Simulation summary

Calculations on the I_{C} defect in cubic diamond (C) (defect charge +2, spin moment 1 μ_B, phonon-electron scattering not included) with HSE06 (partly with r2SCAN force constants) + T-matrix and Boltzmann transport (remark: the same calculation in r2SCAN missed its lab check on dopants that give free carriers; leaves out scattering by the defect's spin or reorientation; rough, as it's largely extrapolated to long waves; from a small supercell, whose images affect the defect strongly) yield a lattice thermal conductivity at 300 K (1e21 defects/cm³) of 80.4 W/(m K).
Calculations on the Au_{In} defect in cubic In2O3 (S6 site of the In sublattice, no net charge) with HSE06 (partly with r2SCAN force constants) + T-matrix and Boltzmann transport (remark: the same calculation in r2SCAN missed its lab check) yield a lattice thermal conductivity at 300 K (1e17 defects/cm³) of 12.8 W/(m K), a lattice thermal conductivity at 300 K (1e18 defects/cm³) of 12.7 W/(m K), a lattice thermal conductivity at 300 K (1e19 defects/cm³) of 12.6 W/(m K), a lattice thermal conductivity at 300 K (1e20 defects/cm³) of 11.4 W/(m K) and a lattice thermal conductivity at 300 K (1e21 defects/cm³) of 7.49 W/(m K).
Calculations on the Br_{O} defect in GaInZnO4 (space group R3m, rhombohedral) (1 × 10²⁰ cm⁻³ defects of charge +1 on oxygen sites surrounded by 1 Ga and 3 Zn, ordered structural model, phonon scattering by carriers ignored, mean over crystal directions) with PBEsol (partly with r2SCAN force constants) + T-matrix and Boltzmann transport (remark: the same calculation in r2SCAN missed its lab check on dopants that give free carriers; the defect's scattering is probably a little low; the real, disordered material conducts heat much less well) yield a lattice thermal conductivity at 300 K (with only the defect's force-constant change) of 19.1 W/(m K).
Calculations on the Co_{Al} defect in AlN (q = +2, defect density 1×10²⁰ cm⁻³, without phonon-carrier scattering, orientational average) with r2SCAN + T-matrix and Boltzmann transport (remark: this method missed its lab check on dopants that give free carriers; the defect's scattering is probably a little low) yield a lattice thermal conductivity at 300 K (with only the defect's force-constant change) of 248 W/(m K).
Calculations on the Fe_{Si} defect in 4H-SiC (4H phase, h site of the Si sublattice, +2 charge state, spin moment 2 μ_B, excluding scattering by free carriers, isotropic average) with HSE06 (partly with r2SCAN force constants) + T-matrix and Boltzmann transport (remark: the same calculation in r2SCAN missed its lab check on dopants that give free carriers; the defect's scattering is probably a little low; leaves out scattering by the defect's spin or reorientation; from a small supercell, whose images affect the defect strongly) yield a lattice thermal conductivity at 300 K (1e17 defects/cm³) of 470 W/(m K), a lattice thermal conductivity at 300 K (1e18 defects/cm³) of 460 W/(m K), a lattice thermal conductivity at 300 K (1e19 defects/cm³) of 392 W/(m K), a lattice thermal conductivity at 300 K (1e20 defects/cm³) of 227 W/(m K) and a lattice thermal conductivity at 300 K (1e21 defects/cm³) of 96.4 W/(m K).
Calculations on the Sb_{Zn} defect in ZnTe (defect charge +1, concentration 1e20 cm⁻³, carrier-phonon scattering not included) with r2SCAN + T-matrix and Boltzmann transport (remark: this method missed its lab check on dopants that give free carriers; the defect's scattering is probably a little low) yield a lattice thermal conductivity at 300 K (with only the defect's force-constant change) of 7.62 W/(m K).
With HSE06 (partly with r2SCAN force constants) + T-matrix and Boltzmann transport, we obtain for Cu on Sn's site in rutile SnO2 (space group P42/mnm) (charge -1, 2 unpaired electrons, no free-carrier scattering, 1e20 defects/cm³) (remark: the same calculation in r2SCAN missed its lab check on dopants that give free carriers; the defect's scattering is probably a little low; leaves out scattering by the defect's spin or reorientation) a lattice thermal conductivity at 300 K (perpendicular to c) of 36.1 W/(m K) and a lattice thermal conductivity at 300 K (along c) of 52.3 W/(m K).
With HSE06 (partly with r2SCAN force constants) + T-matrix and Boltzmann transport, we obtain for the Fe_{Ga} defect in α-Ga2O3 (space group R-3c, rhombohedral) (orientation-averaged, defect charge +2, spin moment 3 μ_B, concentration 1·10²⁰ cm⁻³, neglecting scattering by free electrons and holes) (remark: the same calculation in r2SCAN missed its lab check on dopants that give free carriers; the defect's scattering is probably a little low; leaves out scattering by the defect's spin or reorientation) a lattice thermal conductivity at 300 K (with only the defect's force-constant change) of 13.3 W/(m K).
With HSE06 (partly with r2SCAN force constants) + T-matrix and Boltzmann transport, we obtain for the Ta_{i} defect in Si (defect charge +2, spin moment 3 μ_B, phonon-electron scattering not included) (remark: the same calculation in r2SCAN missed its lab check on dopants that give free carriers; leaves out scattering by the defect's spin or reorientation; rough, as it's largely extrapolated to long waves) a lattice thermal conductivity at 300 K (1e21 defects/cm³) of 14.6 W/(m K).
With r2SCAN + T-matrix and Boltzmann transport, we obtain for Au on Hf's site in monoclinic HfO2 (space group P21/c) (charge -3, Au relaxed off the site, like an interstitial beside a vacancy, no free-carrier scattering, 1e20 defects/cm³, averaged over directions) (remark: this method missed its lab check on dopants that give free carriers; the defect's scattering is probably a little low; the host's anharmonic force constants fit less well than usual) a lattice thermal conductivity at 300 K (free paths limited by boundaries to 20 nm) of 4.04 W/(m K), a lattice thermal conductivity at 300 K (free paths limited by boundaries to 100 nm) of 5.42 W/(m K) and a lattice thermal conductivity at 300 K (free paths limited by boundaries to 1000 nm) of 7.11 W/(m K).
Calculations on the O_{i} defect in InN (q = +1, S = 1/2, no electron-phonon scattering, defect density 1e20 cm⁻³, orientational average) with HSE06 (partly with r2SCAN force constants) + T-matrix and Boltzmann transport (remark: the same calculation in r2SCAN missed its lab check on dopants that give free carriers; the defect's scattering is probably a little low; leaves out scattering by the defect's spin or reorientation; from a small supercell, whose images affect the defect strongly; rough, as an atom is too loosely held to be harmonic) yield a lattice thermal conductivity at 300 K (free paths limited by boundaries to 20 nm) of 10.1 W/(m K), a lattice thermal conductivity at 300 K (free paths limited by boundaries to 100 nm) of 22.0 W/(m K) and a lattice thermal conductivity at 300 K (free paths limited by boundaries to 1000 nm) of 41.0 W/(m K).
With r2SCAN + T-matrix and Boltzmann transport, we obtain for the B_{i} defect in GaN (q = +1, defect density 1×10²⁰ cm⁻³, without phonon-carrier scattering, orientational average) (remark: this method missed its lab check on dopants that give free carriers; the defect's scattering is probably a little low) a lattice thermal conductivity at 300 K (free paths limited by boundaries to 20 nm) of 16.0 W/(m K), a lattice thermal conductivity at 300 K (free paths limited by boundaries to 100 nm) of 34.9 W/(m K) and a lattice thermal conductivity at 300 K (free paths limited by boundaries to 1000 nm) of 67.6 W/(m K).
Calculations on interstitial P in zinc-blende GeSi (space group F-43m) (ordered model, charge -1, no free-carrier scattering, 1e20 defects/cm³) with r2SCAN + T-matrix and Boltzmann transport (remark: this method missed its lab check on dopants that give free carriers; the real, disordered material conducts heat much less well) yield a lattice thermal conductivity at 300 K (free paths limited by boundaries to 20 nm) of 7.21 W/(m K), a lattice thermal conductivity at 300 K (free paths limited by boundaries to 100 nm) of 13.6 W/(m K) and a lattice thermal conductivity at 300 K (free paths limited by boundaries to 1000 nm) of 20.0 W/(m K).
With r2SCAN + T-matrix and Boltzmann transport, we obtain for the C_{Be} defect in wurtzite BeO (q = -2, C relaxed off-site to a vacancy–interstitial-like geometry, no electron–phonon scattering, defect density 1e20 cm⁻³, isotropic average) (remark: this method missed its lab check on dopants that give free carriers; the defect's scattering is probably a little low) a lattice thermal conductivity at 300 K (free paths limited by boundaries to 20 nm) of 35.5 W/(m K), a lattice thermal conductivity at 300 K (free paths limited by boundaries to 100 nm) of 63.8 W/(m K) and a lattice thermal conductivity at 300 K (free paths limited by boundaries to 1000 nm) of 93.4 W/(m K).
Calculations on the Pd_{Zn} defect in ZnO (charge state +1, 3 unpaired electrons, free-carrier scattering neglected, directionally averaged) with r2SCAN + T-matrix and Boltzmann transport (remark: this method missed its lab check on dopants that give free carriers; the defect's scattering is probably a little low; leaves out scattering by the defect's spin or reorientation) yield a lattice thermal conductivity at 300 K (1e17 defects/cm³) of 48.0 W/(m K), a lattice thermal conductivity at 300 K (1e18 defects/cm³) of 47.6 W/(m K), a lattice thermal conductivity at 300 K (1e19 defects/cm³) of 44.4 W/(m K), a lattice thermal conductivity at 300 K (1e20 defects/cm³) of 32.1 W/(m K) and a lattice thermal conductivity at 300 K (1e21 defects/cm³) of 14.7 W/(m K).